* SrPdNiZn5 (Imm2): DFT (LDA) mean density of states in a window of roughly ±0.2 eV centred on E_F 0.463 states/eV per atom
* C2Br3N (P2_1/c), pressurized to 1.5 GPa: DFT (LDA) effective mass of electrons 2.56 mₑ